| formula | symmetry | case | theory | remark | result |
|---|---|---|---|---|---|
| hexagonal SiC | P63mc, No. 186 | interstitial hydrogen at the basal 90° Shockley partial with an silicon core, 4H polytype, Burgers vector 1/3⟨1-100⟩, line along ⟨11-20⟩, glide plane (0001), core structure: glide set, with the double-period reconstruction, one defect per 12.3 Å of line | r²SCAN | this method missed its lab check in Si | binding energy to the dislocation (positive if they attract, Fermi level 0.48 eV above the valence band) 1.49 eV; binding energy to the dislocation (positive if they attract, Fermi level 2.4 eV above the valence band) 0.74 eV |
| cubic Si | Fd-3m, No. 227 | S interstitial at the 30° Shockley partial dislocation, Burgers vector 1/6⟨112⟩, line along ⟨110⟩, glide plane (111), core structure: glide set, with its core atoms paired along the line, one defect per 15.4 Å of line | r²SCAN | this method missed its lab check | binding energy to the dislocation (positive if they attract, Fermi level 0.14 eV above the valence band) 1.82 eV; binding energy to the dislocation (positive if they attract, Fermi level 0.73 eV above the valence band) 1.82 eV |
| cubic gallium arsenide (GaAs) | F-43m, No. 216 | Zn_i at the 30° Ga-core Shockley partial, Burgers vector 1/6⟨112⟩, line along ⟨110⟩, glide plane (111), core structure: glide set, with its core atoms paired along the line, one defect per 16.0 Å of line | r²SCAN | this method missed its lab check in Si; the core shifts or is rebuilt, so it depends on the defects' spacing | binding energy to the dislocation (positive if they attract, charge 0) 1.35 eV |
| cubic W | Im-3m, No. 229 | Sb_W at the 1/2⟨111⟩ screw dislocation, b = 1/2⟨111⟩, ξ ∥ ⟨111⟩, defect repeated periodically every 8.2 Å along the line | GGA-PBEsol | the same calculation in r2SCAN missed its lab check | binding energy to the dislocation (positive if they attract) 0.95 eV |